According to BEEF-vdW, LaRuC₂ [Cmcm] (under +1.5% shear between [001] and [100]) has a D(E) averaged from about 0.2 eV below to about 0.2 eV above E_F of 0.556 states/eV per atom, a ΔE vs. the undeformed cell of 1.035 meV atom⁻¹ and a σ_shear of 1.548 GPa. According to r²SCAN, Co₅Pd₂Ni₅ [C2/m] has a formation energy from the elements of 0.01 eV per atom. According to GGA-PBEsol, Na₂ZrSeO₆ [R3̄] has a static k value of 26.2. At the PBEsol+SOC level, ε-niobium nitride shows a calculated band gap of 0.00 eV. Experimentally, NbN (phase not stated) has a band gap of 0 eV (a metal, no gap). According to r²SCAN, Ti₂Cu₃ [I4/mmm] ((001) biaxial strain, ε_∥ = +1%, ε_⊥ = 0) has a magnetization M of 0.27 μ_B/atom. At the PBEsol+SOC level, Eu₂H₃Cl [P3̄m1] (+1.6% (0001) biaxial strain) shows a magnetization M of 2.32 μ_B/atom. At the SG4 level, Na₂AuCuSe₂ [C2/m] shows a calculated minimum direct energy gap of 0.809 eV. According to rev-vdW-DF2, TlH₂N [P2₁/m] has a CBM effective mass of 0.34 mₑ.